{"formula": "rubidium oxide", "sg": "P-3m1", "xc": "HSE06", "remark": "doubtful: it includes the strain energy of another functional's geometry", "energy relative to the Fm-3m structure [meV/atom]": 22.30}
{"formula": "Cu₃Al", "sg": "P6₃/mmc", "xc": "EAM (force field)", "energy relative to the Fm-3m structure [meV/atom]": -87.14}
{"formula": "ZrGe", "sg": "P63/mmc", "xc": "HSE06", "remark": "doubtful: it includes the strain energy of another functional's geometry", "energy relative to the Fm-3m structure [meV/atom]": 181.0}
{"formula": "Li2O", "sg": "Pnma", "xc": "PET-OMat-S (machine-learned potential)", "energy relative to the Fm-3m structure [meV/atom]": 90.19}